Simulation summary

DFT (r2SCAN) predicts that Pt substituting for Pd in MoSi2-type Ti2Pd (I4/mmm) (5.56% Pt) has a density of states within about 0.4 eV of the Fermi level of 0.689 states/eV per atom. DFT-PBEsol predicts that Ti_Si (10-fold site) in pentaniobium trisilicide (Fmmm) (on 1 of 12 sublattice sites) has a density of states within about 0.4 eV of the Fermi level of 0.472 states/eV per atom. hybrid DFT (HSE06) gives the Mg-Sc compound Mg5Sc4 (I4/mmm) a density of states within about 0.4 eV of the Fermi level of 0.657 states/eV per atom, a shear modulus (Hill average) of 20.27 GPa, a Young's modulus (Hill average) of 53.16 GPa, an elastic constant C11 of 98.57 GPa, an elastic constant C12 of 9.30 GPa and an elastic constant C13 of 29.90 GPa. hybrid DFT (HSE06) gives the Hf-Zr-Al compound HfZr3Al2 (P-3m1) a density of states within about 0.4 eV of the Fermi level of 0.692 states/eV per atom, a shear modulus (Hill average) of 62.02 GPa, a Young's modulus (Hill average) of 156.9 GPa, a highest zone-centre vibration of the computed cell of 309.2 cm⁻¹, an energy of mixing from Zr2Al and Hf2Al in the P63/mmc structure of -2.705 meV/atom and a Poisson's ratio (Hill average) of 0.265. hybrid DFT (HSE06) gives v_Pt (q = 0) (next to 4 Cu, 5 Pt and 3 Y) in Y-Pt-Cu compound Y2Pt5Cu5 (Pmmm) (24-atom host supercell) a density of states within about 0.4 eV of the Fermi level of 0.275 states/eV per atom. DFT (r2SCAN) gives In_Pd in B2 MnPd (on 1 of 16 sublattice sites) (remark: not the ground state) a density of states within about 0.4 eV of the Fermi level of 0.425 states/eV per atom, a spin polarisation near the Fermi level of -28.65 %, a net spin moment of the cell of 72.41 μB and a largest spin moment on one atom of 4.260 μB. DFT-PBEsol gives Mg_Zn in Ba2CoZnN (barium cobalt zinc nitride) (P4/mmm) (on 1 of 6 sublattice sites) a density of states within about 0.4 eV of the Fermi level of 0.612 states/eV per atom. DFT (r2SCAN) predicts that Pt_i (q = 0) in La-Pt-In-Ga compound La2Pt3InGa4 (P-4m2) (30-atom host supercell) has a density of states within about 0.4 eV of the Fermi level of 0.474 states/eV per atom. hybrid DFT (HSE06) gives Zr3NbN4 (R-3m) a density of states within about 0.4 eV of the Fermi level of 0.310 states/eV per atom. HISS predicts that the V-W compound V2W (P63/mmc) has a density of states within about 0.4 eV of the Fermi level of 0.369 states/eV per atom. optB88-vdW predicts that Si_Al (13-fold site) in Rh-Cu-Al compound Rh2CuAl8 (C2/m) (on 1 of 24 sublattice sites) has a density of states within about 0.4 eV of the Fermi level of 0.271 states/eV per atom. r²SCAN+SOC predicts that Sn substituting for Ga (9-fold site) in SrAu6Ga4 (P-6m2) (1 in 12) has a density of states within about 0.4 eV of the Fermi level of 0.315 states/eV per atom. DFT-PBEsol gives Ag_Fe (site 2 of 6) in Mn-Fe-Co-Pt compound MnFe9CoPt (P4mm) (on 1 of 18 sublattice sites) a density of states within about 0.4 eV of the Fermi level of 1.049 states/eV per atom, a spin polarisation near the Fermi level of -7.07 % and a largest spin moment on one atom of 2.726 μB. DFT (r2SCAN) predicts that Sb substituting for Ta in TaMoN (P4/nmm) (1 in 8) has a density of states within about 0.4 eV of the Fermi level of 0.266 states/eV per atom. DFT (r2SCAN) predicts that In_Au (6-fold site) in Y-Pd-Au compound YPdAu4 (R3m) (on 1 of 16 sublattice sites) has a density of states within about 0.4 eV of the Fermi level of 0.411 states/eV per atom. MS-PBEl predicts that v_Zr (q = 0) in Zr2PdNiCu2Ga2 (P-4m2) (32-atom host supercell) has a density of states within about 0.4 eV of the Fermi level of 0.476 states/eV per atom. hybrid DFT (HSE06) predicts that As_Si in Mn5Si3-type Y5Si3 (on 1 of 12 sublattice sites) has a density of states within about 0.4 eV of the Fermi level of 0.447 states/eV per atom. DFT (r2SCAN) predicts that v_Ca (q = 0) in Ca2Rh3P (calcium rhodium phosphide) (R-3m) (24-atom host supercell) has a density of states within about 0.4 eV of the Fermi level of 0.480 states/eV per atom. HSE12 predicts that Pt_Ti (q = 0) in Ti-Mo-Pt-Al compound TiMo5PtAl (Pmm2) (32-atom host supercell) (remark: doubtful: the average over energy may be far from the value at the Fermi level itself, and can even change the other way) has a density of states within about 0.4 eV of the Fermi level of 0.542 states/eV per atom. DFT-PBEsol gives Sc substituting for Ti in Ti3Sn (Pm-3m) (1 in 24) a density of states within about 0.4 eV of the Fermi level of 1.436 states/eV per atom. DFT (r2SCAN) predicts that an atomically thin sheet of ScGeTe3 has a density of states within about 0.4 eV of the Fermi level of 0.389 states/eV per atom. DFT (r2SCAN) gives Ag_Cu (site 1 of 2) in Hf-Cu-Ga compound Hf2Cu3Ga (Fmmm) (8.33% Ag-doped) a density of states within about 0.4 eV of the Fermi level of 0.638 states/eV per atom. DFT-PBEsol gives Fe6Al2GaB6 (C2/m) a density of states within about 0.4 eV of the Fermi level of 0.498 states/eV per atom, a spin polarisation near the Fermi level of -8.61 %, a largest spin moment on one atom of 1.240 μB and an energy of mixing from Fe2AlB2 and Fe2GaB2 in the Cmmm structure of -1.305 meV/atom. r²SCAN+D3(BJ) gives Si_Al (next to 4 Al, 2 Nb and 6 Ti) in Ti-Nb-Al compound Ti5NbAl6 (Immm) (on 1 of 18 sublattice sites) a density of states within about 0.4 eV of the Fermi level of 0.667 states/eV per atom.